PBE0 predicts that monoclinic BiBr$_{3}$ (C2/m, No. 12) has a theoretical electronic band gap of 4.16 eV. DFT-HSE06 gives rhombohedral In$_{2}$Ga$_{3}$P$_{3}$As$_{2}$ (R3m, No. 160) ((11$\bar{2}$0) plane strained biaxially by +1.5%) a theoretical electronic band gap of 0.69 eV.